W2VB2 (P4/mbm), carbon-on-boron substitution, sublattice concentration 1/12 by r2SCAN meta-GGA → energy of substitution 2.09 eV
Zn5CdS5Se (Cm), phosphorus-on-sulfur substitution (site 1 of 5), sublattice concentration 1/15 by MACE-MPA-0 (machine-learned potential) → energy of substitution 1.51 eV
V3TaTe8 (P-6m2), selenium-on-tellurium substitution (site 4 of 4), sublattice concentration 1/24 by rVV10 → energy of substitution -0.51 eV
Ga5InSr3Ba2 (P-6m2), zinc-on-gallium substitution (3-fold site), sublattice concentration 1/20 by PET-OMAD-S (machine-learned potential) → energy of substitution 0.52 eV
wurtzite BP (P63mc), Li substituting for B, 1 in 24 by SCAN+rVV10 (remark: doubtful: it includes the strain energy of another functional's geometry) → energy of substitution 3.93 eV
RhIr6V (P4/mmm), iron-on-iridium substitution (next to 8 Ir and 4 Rh), sublattice concentration 1/24 by r²SCAN+rVV10 → energy of substitution -0.05 eV
CaMoO4 (I41/amd), Nb substituting for Mo, 1 in 6 by r2SCAN meta-GGA → energy of substitution 1.02 eV
Al5Ba3 (P63/mmc), gallium-on-aluminum substitution (3-fold site), sublattice concentration 1/20 by GGA-PBEsol → energy of substitution -0.48 eV
Sc2S (P63mc), chlorine-on-sulfur substitution, sublattice concentration 1/8 by WC (remark: doubtful: it includes the strain energy of another functional's geometry) → energy of substitution 1.24 eV
CsCl-type nickel monoaluminide, cadmium-on-nickel substitution, sublattice concentration 1/16 by BEEF-vdW → energy of substitution 2.75 eV
Pd6YSb4 (P-6m2), phosphorus-on-antimony substitution (6-fold site), sublattice concentration 1/12 by DFT-LDA (remark: doubtful: it includes the strain energy of another functional's geometry) → energy of substitution -0.42 eV
ordered chalcopyrite zinc tin phosphide, molybdenum-on-zinc substitution, sublattice concentration 1/8 by HSE06 hybrid DFT (remark: doubtful: it includes the strain energy of another functional's geometry) → energy of substitution 2.05 eV
PtNbSi (Pnma), silver-on-platinum substitution, sublattice concentration 1/8 by r2SCAN meta-GGA → energy of substitution 2.25 eV
Ti4BN2 (Cmcm), carbon-on-nitrogen substitution, sublattice concentration 1/12 by PET-OMAD-S (machine-learned potential) → energy of substitution 2.26 eV
Sn3GeSi6 (R3m), bismuth-on-tin substitution (site 2 of 3), sublattice concentration 1/12 by r²SCAN+rVV10 → energy of substitution 1.13 eV
cubic copper nitride, antimony-on-copper substitution, sublattice concentration 1/24 by optB86b-vdW (remark: doubtful: it includes the strain energy of another functional's geometry) → energy of substitution 1.34 eV
Al6C3N2 (R-3m), Mn substituting for Al (next to 1 C and 3 N), 1 in 24 by r²SCAN+rVV10 → energy of substitution 2.04 eV
Mg2B (P-3m1), carbon-on-boron substitution, sublattice concentration 1/18 by r2SCAN meta-GGA → energy of substitution 0.70 eV
Ag5Y (F-43m), indium-on-silver substitution (6-fold site), sublattice concentration 1/20 by GGA-PBEsol → energy of substitution -0.32 eV
CaSr2NAs (Imma), phosphorus-on-arsenic substitution, sublattice concentration 1/8 by GGA-PBEsol → energy of substitution 0.30 eV
cadmium fluoride (P42/mnm), zinc-on-cadmium substitution, sublattice concentration 1/8 by r2SCAN meta-GGA → energy of substitution -0.27 eV
RhCu2In (P4/mmm), Ge substituting for In, 1 in 8 by HSE06 hybrid DFT → energy of substitution -0.05 eV
delta-AuSn (P63/mmc), Bi substituting for Au, 1 in 16 by GGA-PBEsol → energy of substitution 1.44 eV
PtPd3Te8 (C2/m), Br substituting for Te (site 2 of 3), 1 in 24 by PET-OMat-S (machine-learned potential) → energy of substitution 0.03 eV
RbH3O2 (Cmc21), Na substituting for Rb, 1 in 6 by HSE06 hybrid DFT → energy of substitution 0.37 eV
Pt2Te3 (R-3m), Cd substituting for Pt (next to 3 Pt and 3 Te), 1 in 16 by optB88-vdW (remark: doubtful: it includes the strain energy of another functional's geometry) → energy of substitution 0.75 eV
TiTa2Si3C6 (P3m1), nitrogen-on-carbon substitution (site 5 of 6), sublattice concentration 1/18 by HSE06 hybrid DFT → energy of substitution -1.73 eV
TaZr4Hf3N8 (R-3m), scandium-on-zirconium substitution (site 1 of 2), sublattice concentration 1/8 by SG4 → energy of substitution -0.58 eV
Ba2TiSnO6 (Amm2), Sr substituting for Ba, 1 in 6 by MACE-MPA-0 (machine-learned potential) → energy of substitution -0.17 eV
ZnTi2N MAX phase, bismuth-on-zinc substitution, sublattice concentration 1/8 by HSE06 hybrid DFT → energy of substitution -0.35 eV
In3IrCa3Ge2 (P31m), arsenic-on-germanium substitution, sublattice concentration 1/6 by BEEF-vdW → energy of substitution -1.00 eV
GaCo2Fe (Fm-3m), copper-on-iron substitution, sublattice concentration 1/8 by PET-OMat-S (machine-learned potential) → energy of substitution 0.72 eV